Computed values

Crystal	Symmetry	Case	Functional	Remark	Result
BiSbTe3	P2/m	interstitial B, an ordered alloy	HSE06 + a hydrogenic model with r²SCAN's band mass	an unsure finite-size correction; a lower state may be missing; spin-orbit coupling matters here, and is left out; this method missed its lab check	ε(+1/0) − Ev 0.63 eV; Ec − ε(+1/0) 0.00 eV
oxygen vacancy in amorphous In–Sn–O (In:Sn = 9:1)	-	averaged over sites, EF = CBM, ½O2 reference	r²SCAN	a learned potential made the glass; not checked against measurements	defect formation energy, q = +2 1.56 eV